Computed values

Fe4CoNiB4 [C2/m] | DFT-HSE06 (remark: doubtful: the cell and its end members may not have kept one structure) | energy relative to the composition-weighted average of Fe2NiB2 and Fe2CoB2 in their Cmmm forms -20.87 meV per atom